DFT results

Task: estimate the r²SCAN ΔSCF on r²SCAN+rVV10 geometries result for a surface Zn atom (bonded to 4 O; 1.3 Å below the adsorbate-free surface's top heavy atom; one of 2 alike) beside the adsorbed product of the step O-ZnEt* + O3 → O-Zn(OOOEt)* (earlier: ZnEt2 binds at O-H and loses Et as C2H6) on hydroxylated wurtzite ZnO(0001), with 5.6 bridging OH per nm² (coverage 0.92 per nm²) (remark: its lab check passed, but had no case like this; the slab has an unscreened polarization field; the product may have lower forms).
Answer: final-state contribution to the Zn 2p3/2 core-level shift relative to the substrate peak 0.10 eV